Calculated properties

Hf4Ir3RhAs4 (P-43m) / LAK / volume per atom: 19.1 Å³/atom
V5Mo7 intermetallic (C2/m, monoclinic) / PET-OMAD-S (machine-learned potential) / volume per atom: 14.3 Å³/atom